- AgZn₂AlO₄ [I4̄2m]: r2SCAN shear modulus 33 GPa, Young's modulus 92 GPa
- Cr₄Zr₃Se₁₂ [P3̄m1]: r2SCAN+rVV10 volume 22.9 Å³ per atom
- TiMnAuP [P4/nmm]: r2SCAN+rVV10 energy of formation -0.71 eV per atom
- CaBiO(PO₄) [P2₁/c]: HSE06 calculated band gap 5.39 eV
- Pb₂S [C2/m]: r2SCAN+rVV10 volume 27.8 Å³ per atom
- Sn2Sb2O5 [P21/c]: r2SCAN+rVV10 calculated band gap 0.00 eV
- Ru2SeS3 [R-3]: G0W0 from r2SCAN (with r2SCAN's spin-orbit coupling added) calculated least direct gap by G0W0 with spin-orbit coupling 1.04 eV, calculated excess of the least direct gap over the band gap by G0W0 with spin-orbit coupling 0.21 eV
- AgTiNS [Pmmn]: r2SCANh calculated least direct gap 1.27 eV, calculated band gap with spin-orbit coupling 1.19 eV, density 5.70 g/cm³, energy above competing phases 12 meV/atom
- MnCo₂As [I4̄m2]: r2SCAN net moment 1.82 μB per atom
- ZnRh2O5 [Pnma]: r2SCAN volume 10.8 Å³ per atom
- SrY₃HfN₅ [P2₁/m]: r2SCAN calculated band gap 0.78 eV
- LiMnSb [P4/nmm]: r2SCAN+rVV10 energy of formation -0.47 eV per atom